[PBEsol] Mn4GaAl (space group No. 65), (100)-oriented surface, t_film = 7.8 Å (remark: doubtful): specific surface energy = 2.3 J/m^2
[HSE06] MgCu2SiS2Te2 (space group No. 42): computed E_gap = 1.5 eV
[r²SCAN] VIr2Al8 (space group No. 71), (001)-oriented surface, t_film = 11.1 Å: work function = 4.7 eV
[r²SCAN] TiGe (space group No. 63), (001)-oriented surface, t_film = 9.2 Å: specific surface energy = 1.5 J/m^2
[r2SCAN+SOC] K2VBr6 (space group No. 12): magnetic moment = 0.1 μ_B/atom
[r2SCAN+rVV10] V3CrSe8 (space group No. 166), 2D sheet, 1L: cleavage energy = 0.3 J/m^2
[HSE06] Pd4AgSn (space group No. 12), (100)-oriented surface, t_film = 4.2 Å (remark: doubtful): density of electronic states g(E) within roughly 0.2 eV on either side of the Fermi level = 0.535 states/eV per atom
[v2-sregTM] FeCo2Pt, (100) thin film, ~7 Å thick: density of electronic states g(E) within roughly 0.2 eV on either side of the Fermi level = 0.854 states/eV per atom, spin polarisation of the electronic states near the Fermi level = -57.22 %, maximum atom-resolved spin moment = 3.041 Bohr magnetons
[PET-MAD-S 1.6 (machine-learned potential)] Ba4SrTe5 (space group R-3m), neutral Sr-on-Ba antisite (site 2 of 2), 30-atom cell, from the pure elements: formation energy E_f = 0.3 eV
[PBEsol] SrPb2C3O9 (space group No. 5): hole conductivity effective mass (directional harmonic mean) = 2.376 mₑ
[PBEsol+DMFT] W2Fe3P (space group P63/mmc), neutral Fe-on-P antisite, 36-atom cell: largest persistent d-electron local moment in the paramagnet = 0.799 Bohr magnetons, maximum equal-time d-shell moment = 1.948 Bohr magnetons
[HSE06] antifluorite Mg2C, (110)-oriented surface, t_film = 11.5 Å: EA = 3.1 eV